DFT results

[DFT-r2SCAN] In2Mg6Ca (space group No. 123): mean Bader basin volume (Ca) = 17.0 Å³, mean Bader basin volume (Mg) = 18.2 Å³, mean Bader basin volume (In) = 49.0 Å³
[DFT-r2SCAN] RhBiSr2O6 (space group No. 12): mean Bader basin volume (Sr) = 16.1 Å³, mean Bader basin volume (Bi) = 13.0 Å³, mean Bader basin volume (Rh) = 11.6 Å³, mean Bader basin volume (O) = 13.0 Å³
[DFT-r2SCAN] Sn5Sr (space group No. 71): mean Bader basin volume (Sr) = 21.0 Å³, mean Bader basin volume (Sn) = 31.3 Å³
[DFT-r2SCAN] Ni3FeCa2As4 (space group No. 115): mean Bader basin volume (Ca) = 13.1 Å³, mean Bader basin volume (Fe) = 13.3 Å³, mean Bader basin volume (Ni) = 14.0 Å³, mean Bader basin volume (As) = 20.9 Å³
[DFT-r2SCAN] Li3Y2NpSe6 (space group C2/m): mean Bader basin volume (Li) = 4.2 Å³, mean Bader basin volume (Y) = 15.1 Å³, mean Bader basin volume (Np) = 21.6 Å³, mean Bader basin volume (Se) = 36.7 Å³
[DFT-r2SCAN] RhAg2F8 (space group No. 12): mean Bader basin volume (Ag) = 15.8 Å³, mean Bader basin volume (Rh) = 10.2 Å³, mean Bader basin volume (F) = 13.7 Å³
[DFT-r2SCAN] NbPb2Na3S6 (space group No. 12): mean Bader basin volume (Na) = 9.6 Å³, mean Bader basin volume (Pb) = 23.4 Å³, mean Bader basin volume (Nb) = 12.5 Å³, mean Bader basin volume (S) = 31.0 Å³
[DFT-r2SCAN] AgRuY2 (space group No. 225): mean Bader basin volume (Y) = 15.6 Å³, mean Bader basin volume (Ru) = 29.6 Å³, mean Bader basin volume (Ag) = 24.9 Å³
[DFT-r2SCAN] GaRhY (space group No. 62): mean Bader basin volume (Y) = 15.5 Å³, mean Bader basin volume (Rh) = 23.6 Å³, mean Bader basin volume (Ga) = 17.7 Å³
[DFT-r2SCAN] In2Nb5Ti4 (space group No. 12): mean Bader basin volume (Ti) = 12.9 Å³, mean Bader basin volume (Nb) = 20.3 Å³, mean Bader basin volume (In) = 23.5 Å³
[DFT-r2SCAN] Zn6RuY2 (space group No. 164): mean Bader basin volume (Y) = 15.7 Å³, mean Bader basin volume (Ru) = 22.8 Å³, mean Bader basin volume (Zn) = 17.1 Å³
[DFT-r2SCAN] Zn2K3F9 (space group No. 164): mean Bader basin volume (K) = 18.1 Å³, mean Bader basin volume (Zn) = 7.3 Å³, mean Bader basin volume (F) = 14.4 Å³
[DFT-r2SCAN] Bi3Pd12Sb (space group No. 123): mean Bader basin volume (Pd) = 16.5 Å³, mean Bader basin volume (Bi) = 19.0 Å³, mean Bader basin volume (Sb) = 17.3 Å³
[DFT-r2SCAN] Al3Ga8In3 (space group No. 71): mean Bader basin volume (In) = 23.0 Å³, mean Bader basin volume (Ga) = 20.0 Å³, mean Bader basin volume (Al) = 14.9 Å³
[DFT-r2SCAN] CuZn8 (space group I4/mmm): mean Bader basin volume (Cu) = 13.5 Å³, mean Bader basin volume (Zn) = 13.8 Å³
[DFT-r2SCAN] Nb5B2Sb (space group No. 140): mean Bader basin volume (Nb) = 15.1 Å³, mean Bader basin volume (B) = 11.7 Å³, mean Bader basin volume (Sb) = 23.5 Å³
[DFT-r2SCAN] Sc5NbCo6 (space group Immm): mean Bader basin volume (Sc) = 10.6 Å³, mean Bader basin volume (Nb) = 15.2 Å³, mean Bader basin volume (Co) = 19.2 Å³
[DFT-r2SCAN] Ta3Sn (space group Pm-3n): mean Bader basin volume (Ta) = 17.6 Å³, mean Bader basin volume (Sn) = 21.2 Å³
[DFT-r2SCAN] Al2AgCo (space group No. 123): mean Bader basin volume (Co) = 20.1 Å³, mean Bader basin volume (Ag) = 20.1 Å³, mean Bader basin volume (Al) = 7.5 Å³
[r2SCAN+rVV10] C8H8N6O3 (space group P-1): mean Bader basin volume (C) = 8.4 Å³, mean Bader basin volume (H) = 4.8 Å³, mean Bader basin volume (O) = 15.9 Å³, mean Bader basin volume (N) = 12.6 Å³
[DFT-r2SCAN] Ba4Zn2Si21 (space group Ama2): mean Bader basin volume (Ba) = 26.0 Å³, mean Bader basin volume (Zn) = 17.1 Å³, mean Bader basin volume (Si) = 20.2 Å³
[DFT-r2SCAN] W8Nb (space group No. 139): mean Bader basin volume (Nb) = 13.5 Å³, mean Bader basin volume (W) = 16.4 Å³
[DFT-r2SCAN] ZnAcIO6 (space group No. 149): mean Bader basin volume (Zn) = 8.9 Å³, mean Bader basin volume (Ac) = 22.8 Å³, mean Bader basin volume (I) = 8.4 Å³, mean Bader basin volume (O) = 14.8 Å³
[r2SCAN+rVV10] MgCa2BaSe4 (space group No. 63): mean Bader basin volume (Ba) = 28.0 Å³, mean Bader basin volume (Ca) = 14.0 Å³, mean Bader basin volume (Mg) = 6.2 Å³, mean Bader basin volume (Se) = 40.1 Å³